Computed values

InGaZnO4 (R3m) with B on 11.1% of the In sites (1.4×10²¹ cm⁻³), crystal with Ga and Zn in separate layers, periodic array of neutral dopants, at the undoped r2SCAN lattice, site symmetry m, no spin-orbit coupling by HSE06 on r2SCAN geometries (remark: this method missed its lab check; another form is close in energy, and other methods may prefer it) -> calculated change in the band gap on doping (between the host-like band edges) -0.052 eV
Ge (Fd-3m) substitutionally doped with 1.4×10²¹ cm⁻³ Be (3.12 at.%), regularly spaced neutral dopants, constrained to the pristine r2SCAN cell, no SO coupling, CBM assigned to the L point by HSE06 on r2SCAN geometries (remark: this method missed its lab check; the band edge that is followed isn't the host's outermost in this method) -> calculated change in the band gap on doping (between the host-like band edges) -0.100 eV
O-doped 3C-SiC (F-43m) with 3.12% of the C sites substituted (1.5×10²¹ cm⁻³), ordered doping, neutral 3m-symmetry centers, lattice parameters constrained to undoped r2SCAN values, excluding spin-orbit coupling by TASK on r2SCAN geometries (remark: the same calculation in HSE06 missed its lab check; another form is close in energy, and other methods may prefer it) -> calculated change in the band gap on doping (between the host-like band edges) -0.034 eV
Hg-doped GaAs (F-43m, 6.25% of Ga sites substituted, 1.4×10²¹ cm⁻³), non-SOC calculation, ordered array of neutral impurities, host at its undoped r2SCAN lattice constants by LAK on r2SCAN geometries (remark: the same calculation in HSE06 missed its lab check) -> calculated change in the band gap on doping (between the host-like band edges) -0.185 eV
4H-SiC (P63mc) doped with 7.6×10²⁰ cm⁻³ S (1.56% of the Si sublattice), supercell with periodic neutral dopants, hexagonal site, 4 nearest-neighbour C, lattice vectors of the undoped host (r2SCAN), site symmetry m, scalar-relativistic (no SOC) by r2SCAN (remark: not checked against measurements; another form is close in energy, and other methods may prefer it; other states lie between the host-like edges) -> calculated change in the band gap on doping (between the host-like band edges) -0.030 eV
BAs (F-43m) with Mg on 1.56% of the B sites (5.7×10²⁰ cm⁻³), periodic array of neutral dopants, at the undoped r2SCAN lattice, no spin-orbit coupling by r2SCAN (remark: the same calculation in HSE06 missed its lab check) -> calculated change in the band gap on doping (between the host-like band edges) -0.143 eV
I-doped ZnSe (F-43m, 6.9×10²⁰ cm⁻³, 3.12% of Se sites substituted), non-SOC calculation, ordered array of neutral impurities, host at its undoped r2SCAN lattice constants by LAK on r2SCAN geometries (remark: the same calculation in HSE06 missed its lab check) -> calculated change in the band gap on doping (between the host-like band edges) 0.025 eV